DFT results

Within PBEsol on HSE06 geometries, Mn incorporated on the Al sublattice in AlN (aluminium nitride) (charge +2, spin 1, about C3v symmetry, nucleus: Al with 4 N at 1.86 to 2.00 Å, 3.1 Å from the atom with the most spin, mean of 3 alike) is found to have a quadrupole coupling eQVzz/h of ²⁷Al of 10.7 MHz and a net spin on the atom (in its Voronoi cell) of 0.008 electrons.